Crystal; Space group; Case; Theory; EA [eV]
Cd2Ge2AsP3(100) surface; C2, monoclinic; terminated by half a layer of AsP over CdGe, from the bulk band edges; hybrid DFT (HSE06); 4.19
Ba4P2O(110) surface; Cmce, orthorhombic; terminated by Ba over Ba and P, from the bulk band edges; hybrid DFT (HSE06); 1.01
SrIrO4(010) surface; C2/c, monoclinic; terminated by SrO2 over Ir, from the bulk band edges; hybrid DFT (HSE06); 3.22
Ba4ZrO6(01-12) surface; R-3c, rhombohedral; terminated by O over 2 Ba, from the bulk band edges; hybrid DFT (HSE06); -1.10
InCrO4F(11-1) surface; C2/m, monoclinic; terminated by O (out of CrO) over Cr (out of CrO) and 2 O, from the bulk band edges; DFT (r2SCAN); 6.47
Sc2Se3; C2/m; (131) surface, ending in Sc2Se3 over Sc2Se3, from the bulk band edges; hybrid DFT (HSE06); 4.25
Ca2FeGaO5(001) surface; Pnma, orthorhombic; terminated by 2 O over O, from the bulk band edges; r²SCAN+U; 3.42
ordered ZnTe0.5Se0.5(10-10) surface; P3m1, trigonal; terminated by ZnTe over ZnSe, from the bulk band edges; r²SCAN+rVV10; 4.34